TiSi2O6 (C2), P substituting for O (site 3 of 3), 4.17% P; DFT (PBE); net spin moment of the cell 1 μB; largest spin moment on one atom 0.353 μB
tetragonal lead titanate, F_O (2-fold site), 1 of 18 replaced; DFT (PBE) (remark: doubtful); net spin moment of the cell 0.333 μB; largest spin moment on one atom 0.061 μB
cotunnite-type strontium hydride, neutral Liᵢ, 24-site supercell; r2SCAN meta-GGA (remark: doubtful: the moment doesn't fit the electron count, so bands are partly filled on this k-mesh); net spin moment of the cell 0.751 μB; largest spin moment on one atom 0.042 μB
LiInSnO₄ (Pmc2₁), neutral V_Li, 28-site supercell; DFT-LDA; net spin moment of the cell 1 μB; largest spin moment on one atom 0.479 μB
In₂GaN₃ (C2/m), neutral V_Ga, biaxially strained by +2.25% in the (101̄0) plane ({211} in cubic notation), cell of 24 atoms; DFT (PBEsol) (remark: doubtful: the moment doesn't fit the electron count, so bands are partly filled on this k-mesh); net spin moment of the cell 1.686 μB; largest spin moment on one atom 0.178 μB
trigonal Se (P3221), neutral H interstitial, 27-atom cell; DFT-LDA (remark: doubtful); net spin moment of the cell 0.111 μB; largest spin moment on one atom 0.021 μB
InGaPSb (R3m), neutral V_Ga, biaxially strained by -0.75% in the (0001) plane (ordered-cell indices), supercell of 28 atoms; PBE+D3(BJ) (remark: doubtful); net spin moment of the cell 0.259 μB; largest spin moment on one atom 0.037 μB
In₂MnFeO₆ (P6̄m2), Cl_O (next to 1 Fe and 3 In), 4.17% Cl-doped; HSEsol (remark: not the ground state); net spin moment of the cell 34.95 μB; largest spin moment on one atom 3.862 μB
antimony trisulfide, I_S (6-fold site) in a sheet, -0.5% in-plane biaxial strain, 3.7% I doping; PBE+D3 (remark: doubtful); net spin moment of the cell 0.038 μB; largest spin moment on one atom 0.002 μB
ordered Ga₀.₆Al₀.₄N (I4̄m2), Zn_Al, 10% Zn-doped; DFT-LDA (remark: doubtful); net spin moment of the cell 0.494 μB; largest spin moment on one atom 0.065 μB
zinc indium sulfide, Bi_Zn in a sheet, +1.2% in-plane biaxial strain, 1 in 4 substituted; r²SCAN+rVV10 (remark: doubtful); net spin moment of the cell 0.111 μB; largest spin moment on one atom 0.008 μB
ordered AlP₀.₅As₀.₅ (P4̄m2), O_P, 1 of 8 replaced; DFT (PBE) (remark: doubtful: the moment doesn't fit the electron count, so bands are partly filled on this k-mesh); net spin moment of the cell 0.848 μB; largest spin moment on one atom 0.028 μB
NaSi2N3 (Cmc21), Cd substituting for Na, 16.7% Cd; vdW-DF-C09 (remark: doubtful: the moment doesn't fit the electron count, so bands are partly filled on this k-mesh); net spin moment of the cell 0.614 μB; largest spin moment on one atom 0.258 μB
Ba₂ZrSnO₆ (P4/mmm), N_O (next to 2 Sn), 8.33% N-doped; DFT (PBEsol); net spin moment of the cell 1 μB; largest spin moment on one atom 0.494 μB
ordered Ga₀.₅Al₀.₅N (P3m1), Zn_Al (site 2 of 3), 8.33% Zn-doped; r2SCAN meta-GGA (remark: doubtful: the moment doesn't fit the electron count, so bands are partly filled on this k-mesh); net spin moment of the cell 0.750 μB; largest spin moment on one atom 0.163 μB
Sr₂HfZrO₆ (I4/m), K_Sr, 1 of 8 replaced; revPBE (remark: doubtful); net spin moment of the cell 0.295 μB; largest spin moment on one atom 0.020 μB
Na₂FeCoF₆ (C2/m), neutral V_F (next to 1 Co, 1 Fe and 2 Na), 30-site supercell; AM05; net spin moment of the cell 20 μB; largest spin moment on one atom 3.652 μB
ordered Ga₀.₅Al₀.₅As (Cm), neutral V_As (site 2 of 6), 36-site supercell; vdW-DF-cx (remark: doubtful); net spin moment of the cell 0.001 μB; largest spin moment on one atom 0.000 μB
smithsonite (zinc carbonate) (R3̄c), neutral V_Zn, 40-site supercell; DFT (PBEsol) (remark: doubtful: the moment doesn't fit the electron count, so bands are partly filled on this k-mesh); net spin moment of the cell 1.81 μB; largest spin moment on one atom 0.095 μB
FeNiHf2O6 (R3), Ga substituting for Hf (site 1 of 2), 12.5% Ga; DFT (PBEsol); net spin moment of the cell 25 μB; largest spin moment on one atom 3.772 μB
CdMg2ZnO4 (Pm), neutral Mg vacancy (site 2 of 2), 32-atom cell; r2SCAN meta-GGA; net spin moment of the cell 2 μB; largest spin moment on one atom 0.417 μB
AlInGa₂S₆ (R3), Ge_Ga (site 1 of 2), 1 of 6 replaced; HSE06 hybrid DFT (remark: doubtful); net spin moment of the cell 0.500 μB; largest spin moment on one atom 0.110 μB
Mg₄AsBr₃Cl₂ (P6̄2m), Cu_Mg (next to 2 As and 3 Br), 25% Cu-doped; r2SCAN meta-GGA (remark: doubtful); net spin moment of the cell 0.200 μB; largest spin moment on one atom 0.058 μB
TiSn₂SSe₅ (P3m1), neutral V_Ti, 36-site supercell; r²SCAN+rVV10 (remark: doubtful: the moment doesn't fit the electron count, so bands are partly filled on this k-mesh); net spin moment of the cell 0.667 μB; largest spin moment on one atom 0.091 μB